Simulation summary

[DFT-HSE06] strontium lanthanum tantalum oxide (Sr2LaTaO6) (P2_1/c): theoretical smallest direct band-gap energy Eg,dir = 5.50 eV
[DFT-HSE06] Hf2Ta2Ni4ZnSn3 (P-42m): theoretical smallest direct band-gap energy Eg,dir = 0.44 eV, theoretical E_gap with SO coupling = 0.32 eV
[DFT-HSE06] strontium calcium cadmium oxide (SrCa3Cd2O6) (C2/m): theoretical smallest direct band-gap energy Eg,dir = 4.08 eV, theoretical E_gap with SO coupling = 3.75 eV
[DFT-HSE06] rhombohedral mercury titanate (R3c): theoretical smallest direct band-gap energy Eg,dir = 2.79 eV